## Ag1 Cu4 F8 (C2/m), neutral Cu monovacancy (site 2 of 2), supercell of 26 atoms
BEEF-vdW results
total spin moment per cell: 6.488 μB
largest local magnetic moment (spin contribution): 0.698 μB

## Fe3Pt2Ni7 (P-4m2)
MACE-MPA-0 (machine-learned potential) results
compression modulus: 214 GPa

## Mg1 Ni2 O4 (Cmcm)
DFT (PBEsol) results
average DOS within approximately ±0.4 eV of the Fermi level: 0.461 states/eV per atom
spin polarisation of the electronic states near the Fermi level: -2.98 %
largest local magnetic moment (spin contribution): 0.674 μB

## Pt4S2Se3Te3 (Pm), I substituting for Te (site 2 of 3), 16.7% I
vdW-DF3-opt2 results
average DOS within approximately ±0.4 eV of the Fermi level: 0.346 states/eV per atom

## Al1 In1 Sc1 Y1 (110) surface (F-43m), 7.5-Å-thick slab
DFT (r2SCAN) results
average nearest-neighbor distance: 3.053 Å
film thickness measured between the outermost atomic centers: 5.790 Å
minimum interatomic distance: 2.979 Å

## Co1 Hf1 Si2 Zr1 (010) surface (C2/m), 3.8-Å-thick slab
hybrid DFT (HSE06) results
remark: doubtful: it includes the strain energy of another functional's geometry
E_surf: 2.56 J/m²

## Cu2 O2 Se2 Sr2 Zn1 (100) surface (I4/mmm), 6.0-Å-thick slab
DFT (r2SCAN) results
VBM depth below vacuum: 3.45 eV

## Ag5Al2 (I4/mmm), (110) surface, 6.5 Å film
DFT (PBEsol) results
remark: doubtful
average DOS within approximately ±0.2 eV of the Fermi level: 0.293 states/eV per atom

## Cl7 Nb3 Te1, neutral Cl monovacancy (site 3 of 3) in a sheet, supercell of 33 atoms
DFT (PBEsol) results
remark: doubtful
electron affinity (EA): 4.73 eV

## Al2 Ga3 N6 Sc1 (R3), neutral Al monovacancy (site 1 of 2), 48-atom simulation cell, with respect to the elemental phases
r²SCAN+rVV10 results
ΔEf: 9.62 eV

## Ag1 F1 Sr1 Te1 (P4/nmm), Bi-for-Te substitution, sublattice concentration 1/8
DFT (PBEsol) results
remark: doubtful
total spin moment per cell: 0.333 μB
largest local magnetic moment (spin contribution): 0.076 μB

## CdI2-type calcium iodide (P-3m1), 2D form, 4-layer-thick film
r²SCAN+D3(BJ) results
energy of cleavage: 0.18 J/m²